First-principles data

Task: estimate the PBEsol+DMFT result for HfVGe2 in Imm2.
Answer: long-time d-shell moment in the paramagnet (maximum over sites) 0.725 Bohr magnetons, largest unscreened (instantaneous) d-shell local moment 2.052 Bohr magnetons and ratio of the quasiparticle effective mass to the band mass 1.440

Q: What does DFT-PBEsol give for CsInW2O8 in P-3m1 (remark: doubtful: two programs disagree under PBEsol)?
A: The electron effective mass is 1.93 m₀.

Task: estimate the DFT-PBEsol result for inverse perovskite Er3InN.
Answer: degree of spin polarisation around EF -92.63 % and max. atomic spin moment ms 2.557 Bohr magnetons

Task: estimate the DFT-PBEsol result for Zr2PdNi3In2 in P-4m2.
Answer: electron-phonon resistivity at 300 K 64.9 μΩ cm

Task: estimate the DFT-r2SCAN result for MoRhCu in Imm2.
Answer: DOS within ~0.2 eV of EF 0.616 states/eV per atom, mean magnitude of the group velocity on the Fermi surface 4.683 10⁵ m/s, direction-averaged Drude plasma frequency 5.520 eV and direction-averaged ρλ 8.919 10⁻¹⁶ Ω m²

Q: What does LC-ωPBE give for Cs2PdBr3Cl in Amm2?
A: The θD^el is 116.6 K.

Q: What does PET-OMAD-S (machine-learned potential) give for TaNbCu3Al3 in P4mm (-3% biaxial strain in the (001) plane)?
A: The atomic volume is 14.0 Å^3/atom.

Task: estimate the DFT-PBEsol result for YPd5Si in P4/mmm (remark: without LO-TO splitting).
Answer: highest-frequency Γ mode without LO–TO splitting 344 1/cm

Task: estimate the DFT-HSE06 result for K2GaBiO4 in P2/m (remark: without LO-TO splitting).
Answer: highest-frequency Γ mode without LO–TO splitting 514 1/cm

Q: What does DFT-r2SCAN give for LaLiBi2 in P4/nmm?
A: The crystal density is 8.133 g/cm³, the ⟨dNN⟩ is 3.086 Å, the lattice parameter a is 4.512 Å, the c lattice constant is 11.31 Å and the average Li-site bond length (4 nearest neighbors) is 2.884 Å.

Task: estimate the DFT (LDA) result for ScRhZn2 in I4/mmm (on the lattice of ScRhCu2).
Answer: DOS within ~0.2 eV of EF 0.260 states/eV per atom and mean magnitude of the group velocity on the Fermi surface 7.636 10⁵ m/s

Q: What does r2SCAN+SOC give for RbK3Tl2I6 in C2 (remark: doubtful: it includes the strain energy of another functional's geometry)?
A: The energy of mixing ΔE_mix (reference states: K2TlI3 and Rb2TlI3, both in space group Immm) is 0.824 meV atom⁻¹.

Task: estimate the DFT-PBEsol result for GaAlB2N4 in R3m.
Answer: atomic volume 8.4 Å^3/atom

Task: estimate the PBEsol+SOC result for MoGaO3 in P21/m (remark: not the ground state).
Answer: calculated bandgap 0.00 eV

Task: estimate the LAK result for zinc oxide (ZnO) in P63mc (remark: doubtful: it includes the strain energy of another functional's geometry).
Answer: ΔEf -1.78 eV atom⁻¹
Measurements on ZnO (zincite, P63mc) find a formation enthalpy of -348.28 kJ/mol (298 K).

Task: estimate the DFT-r2SCAN result for SrCa3Au4As4 in C2/m.
Answer: maximum phonon frequency at Γ (simulation cell) 209.8 1/cm